First-principles data

Task: estimate the vdW-DF3-opt1 result for Mg₂CdZnSeS₃ (space group #8).
Answer: volume 23 Å³ per atom

Q: What does LDA give for MgHfAgZn (space group #216) (remark: without LO-TO splitting)?
A: The highest phonon wavenumber at q = 0 (without LO–TO splitting) is 255 cm-1.

Q: What does r²SCAN+D3(BJ) give for BiSb3P4S4 (space group P1)?
A: The D_calc is 4.315 g cm⁻³, the average nearest-neighbor distance ⟨d_NN⟩ is 2.263 Å, the cell length a is 6.003 Å, the unit-cell parameter b is 7.487 Å, the c lattice constant is 8.056 Å and the average distance between Sb and its 2 nearest neighbours is 2.528 Å.

Task: estimate the optB88-vdW result for CrCu₃Te₄ (space group #215).
Answer: calculated bandgap energy 0.0 eV

Task: estimate the HSE06+BSE result for zinc-blende BeSe (applied [001]–[110] shear of +2.25%).
Answer: BSE refractive index at 589 nm 2.637

Task: estimate the r2SCAN result for chalcopyrite CdSiAs₂ ((100) in-plane biaxial strain of +1%) (remark: without LO-TO splitting).
Answer: highest phonon wavenumber at q = 0 (without LO–TO splitting) 380 cm-1

Q: What does MACE-MPA-0 (machine-learned potential) give for Y₆NbO₁₂ (space group #148)?
A: The K_0 is 142 GPa.

Q: What does PBEsol give for TaNb₂C₃ (space group #129)?
A: The cell length a is 3.141 Å, the c lattice constant is 13.37 Å, the D_calc is 10.14 g cm⁻³ and the average nearest-neighbor distance ⟨d_NN⟩ is 2.210 Å.